Calculated properties

Compound, Space group, Method, Electron mobility at n = 10¹⁹ cm⁻³ and 900 K (AMSET) [cm² V⁻¹ s⁻¹]
AgZnInSe3, Cm, "AMSET without the carriers' screening of phonons (r2SCAN's bands fitted to HSE06's, with spin-orbit coupling)", 106